BiMoO4 (C2/c) | r2SCAN+rVV10 | ΔHf -1.8 eV atom⁻¹
Tm4LuOsTe4 (Cm) | r2SCAN+rVV10 | ΔHf -1.2 eV atom⁻¹
ZrFe2Cu (R3m) | r²SCAN | ΔHf -0.1 eV atom⁻¹
Ge2Bi5 (C2/m) | r2SCAN+rVV10 | ΔHf 0.2 eV atom⁻¹
SnVF4 (C2/m) | r2SCAN+U+rVV10 | ΔHf -2.6 eV atom⁻¹
Na3SiB3O8 (P-4) | r²SCAN | ΔHf -2.5 eV atom⁻¹
La2PtP2O2 (P-421m), no spin | r2SCAN+rVV10 | ΔHf -2.5 eV atom⁻¹
Ga2Ti7O6 (C2/m) | r²SCAN | ΔHf -2.4 eV atom⁻¹
GaZr3N5 (Pbam) | r²SCAN | ΔHf -1.5 eV atom⁻¹
ZrCo3Ge3 (P21/m), no spin | r²SCAN | ΔHf -0.1 eV atom⁻¹
Ag2Zn2SiO5 (Ibam) | r²SCAN | ΔHf -1.6 eV atom⁻¹
Cr7Ge (I4/mmm) | r²SCAN | ΔHf 0.0 eV atom⁻¹